First-principles data

Compound, Case, Theory, Remark, Result
amorphous SiO2 surface bearing 4.1 OH groups per nm², "reaction Ru(tmm)(CO)3 → Ru(tmm)(CO)2* + CO (Ru(tmm)(CO)3 = tricarbonyl(trimethylenemethane)ruthenium) at a full inhibitor layer of benzotriazole (bound by benzotriazole + OH* → C6H4N3* + H2O; 2.1 per nm²), less one molecule per cell,, 1.45 nm² cell", rev-vdW-DF2//r2SCAN+rVV10, "not checked against measurements; a lower path may exist; from a constrained structure, not a true saddle; one patch of a glass that a learned potential made; the reference layer relaxed to a lower form; the slab has a lower form", "transition-state energy (relative to the separated reactants) 1.52 eV; activation barrier (from the adsorbed state) 2.19 eV; shift of the transition-state energy by the inhibitor (inhibited less uninhibited surface, each at its best site) 0.44 eV"
clean W(110) surface, "reaction [C4H12NSi]* + Hf(NMe2)4 → NMe2* + [C4H12NSi]Hf(NMe2)3* (Hf(NMe2)4 = tetrakis(dimethylamido)hafnium) at a full inhibitor layer of bis(dimethylamino)dimethylsilane (bound by SiMe2(NMe2)2 → SiC4H12N* + C2H6N*; 1.3 per nm²), 1.48 nm² cell", optB88-vdW//r2SCAN+rVV10, "not checked against measurements; from a constrained structure, not a true saddle", transition-state energy (relative to the separated reactants) 2.29 eV; activation barrier (from the adsorbed state) 3.22 eV
clean Ru(0001) surface, "reaction Ru(tmm)(CO)3 → Ru(tmm)(CO)2* + CO* (Ru(tmm)(CO)3 = tricarbonyl(trimethylenemethane)ruthenium) at a full inhibitor layer of trimethoxy(propyl)silane (bound by Si(nPr)(OMe)3 → SiC6H15O3* + ½ H2; 1.9 per nm²), 1.57 nm² cell", rev-vdW-DF2//r2SCAN+rVV10, "not checked against measurements; the inhibitors move aside, over an unknown barrier; the top may be a constrained point on the way into the layer", "transition-state energy (relative to the separated reactants) 0.80 eV; shift of the transition-state energy by the inhibitor (inhibited less uninhibited surface, each at its best site) 4.14 eV"
amorphous Al2O3 with 7.2 OH per nm², "reaction O-H* + WF6 → O-WF5* + HF at a full inhibitor layer of acetic acid (bound by AcOH + OH* → C2H3O2* + H2O; 5.4 per nm²), less one molecule per cell,, 1.11 nm² cell", optB88-vdW//r2SCAN+rVV10, not checked against measurements; one patch of a glass that a learned potential made; the reference layer relaxed to a lower form; the slab has a lower form, "transition-state energy (relative to the separated reactants) 1.05 eV; activation barrier (from the adsorbed state) 1.71 eV; shift of the transition-state energy by the inhibitor (inhibited less uninhibited surface, each at its best site) 1.68 eV; reaction energy (from the separated reactants to the adsorbed products) 0.57 eV; reaction energy (from the separated reactants to the separated products) 0.28 eV"
amorphous Si3N4 with surface densities of 4.3 NH2 and 4.3 NH per nm², "reaction N-H* + HfCl4 → N-HfCl3* + HCl at a full inhibitor layer of hexafluoroacetylacetone (enol) (bound by Hhfac + NH2* → C5HO2F6* + NH3; 1.7 per nm²), less one molecule per cell,, 1.16 nm² cell", r2SCAN+rVV10, not checked against measurements; an unconfirmed saddle; its edge-sharing tetrahedra may be unusually reactive; one patch of a glass that a learned potential made; the slab has a lower form, "transition-state energy (relative to the separated reactants) -0.48 eV; activation barrier (from the adsorbed state) 1.38 eV; shift of the transition-state energy by the inhibitor (inhibited less uninhibited surface, each at its best site) 0.81 eV"
amorphous HfO2, "reaction Hf-O + H2 → Hf-H + H-O of one molecule with one Hf-O bond, at one 2.2 Å bond picked as typical, with the attacked Hf bonded to 8 O, and the leaving O to 3 Hf at angles of 103° and 144° to the bond", r2SCAN+rVV10, "barely checked against measurements; a learned potential made the glass; other bonds change too; probably about 0.2 eV too low, to judge by coupled cluster on molecules; the search is unsure in glasses with a metal; the attacked bond doesn't fully break; a higher saddle may lie on the way", transition-state energy (relative to the free gas and the empty glass) 2.63 eV